| formula | system | method | shortest adsorbate-surface Rh-Rh bond length [Å] | d$_{min}$(C–Rh), adsorbate C to surface Rh [Å] | d$_{min}$(O–Rh), adsorbate O to surface Rh [Å] | longest C-C bond length in the adsorbate [Å] | longest Rh-O bond length in the adsorbate [Å] | longest C-O bond length in the adsorbate [Å] |
|---|---|---|---|---|---|---|---|---|
| Rh(acac)(cod) adsorbed on Rh(111) precovered with 5.7 CO per nm² | 1.57 nm² cell, acac: acetylacetonate, cod: 1,5-cyclooctadiene | rev-vdW-DF2 | 2.94 | 2.18 | 2.08 | 1.54 | 2.15 | 1.39 |